{"formula": "Li2GeSe3", "sg": "Cc", "xc": "MACE-MPA-0 (machine-learned potential)", "Hill shear modulus [GPa]": 11.79, "VRH-averaged elastic modulus E [GPa]": 30.57, "polycrystalline Poisson's ratio ν (Hill average)": 0.297, "v_L (polycrystal) [km s⁻¹]": 3.344, "shear sound speed (polycrystalline) [km s⁻¹]": 1.798, "elastic Debye temperature θ_D [K]": 205.6}
{"formula": "KYRuH6", "sg": "F-43m", "xc": "N12", "Hill shear modulus [GPa]": 33.85, "VRH-averaged elastic modulus E [GPa]": 86.37, "single-crystal elastic constant C11 [GPa]": 127.5, "single-crystal elastic constant C12 [GPa]": 32.63, "single-crystal elastic constant C44 [GPa]": 26.93}
{"formula": "CaZn4O5", "sg": "I4/mmm", "xc": "rigid-ion Morse (force field)", "Hill shear modulus [GPa]": 88.89, "VRH-averaged elastic modulus E [GPa]": 223.1, "single-crystal elastic constant C11 [GPa]": 258.5, "single-crystal elastic constant C12 [GPa]": 92.05, "single-crystal elastic constant C13 [GPa]": 88.86, "single-crystal elastic constant C33 [GPa]": 311.8}
{"formula": "ZrIn6", "sg": "Fm-3m", "xc": "MACE-MPA-0 (machine-learned potential)", "Hill shear modulus [GPa]": 27.25, "VRH-averaged elastic modulus E [GPa]": 70.68, "single-crystal elastic constant C11 [GPa]": 87.12, "single-crystal elastic constant C12 [GPa]": 43.41, "single-crystal elastic constant C44 [GPa]": 31.58, "polycrystalline Poisson's ratio ν (Hill average)": 0.297}
{"formula": "Ca2PdNiZn", "sg": "Imm2", "xc": "PET-OMat-S (machine-learned potential)", "Hill shear modulus [GPa]": 25.45, "VRH-averaged elastic modulus E [GPa]": 66.72, "polycrystalline Poisson's ratio ν (Hill average)": 0.311, "v_L (polycrystal) [km s⁻¹]": 4.297, "shear sound speed (polycrystalline) [km s⁻¹]": 2.252, "elastic Debye temperature θ_D [K]": 273.8}
{"formula": "AlSnCu", "sg": "Ima2", "xc": "PET-OMat-S (machine-learned potential)", "Hill shear modulus [GPa]": 24.09, "VRH-averaged elastic modulus E [GPa]": 64.48, "highest Γ-point phonon frequency of the simulation cell [cm^-1]": 215.7, "energy of mixing ΔE_mix (reference states: Al2Cu and Sn2Cu, both in space group I4/mcm) [meV per atom]": 75.51, "polycrystalline Poisson's ratio ν (Hill average)": 0.338, "v_L (polycrystal) [km s⁻¹]": 3.927}
{"formula": "K2HfCl4Br2", "sg": "I4/m", "xc": "PET-OMAD-S (machine-learned potential)", "Hill shear modulus [GPa]": 4.94, "VRH-averaged elastic modulus E [GPa]": 12.86, "single-crystal elastic constant C11 [GPa]": 17.52, "single-crystal elastic constant C12 [GPa]": 4.95, "single-crystal elastic constant C13 [GPa]": 8.24, "single-crystal elastic constant C33 [GPa]": 21.10}
{"formula": "Sn5Ge4Si", "sg": "R3m", "xc": "MACE-MPA-0 (machine-learned potential)", "Hill shear modulus [GPa]": 17.04, "VRH-averaged elastic modulus E [GPa]": 46.03, "single-crystal elastic constant C11 [GPa]": 72.13, "single-crystal elastic constant C12 [GPa]": 37.46, "single-crystal elastic constant C13 [GPa]": 38.17, "single-crystal elastic constant C33 [GPa]": 93.32}